CaYNiF7 [P2_1] was studied in r2SCAN+U, where its density equals 4.28 g/cm³.
Within r2SCAN+U, Co2InAlO6 [C2] is found to have a density of 5.68 g/cm³ and an energy above competing phases of 68 meV/atom.
Within r2SCAN, K5CdP2I [P6_3/mmc] is found to have a density of 2.53 g/cm³ and a cohesive energy of 2.21 eV/atom.
Within r2SCAN+rVV10, BiIn2Te4 [I4/m] is found to have a density of 6.30 g/cm³, an energy above competing phases of 78 meV/atom and a cohesive energy of 2.85 eV/atom.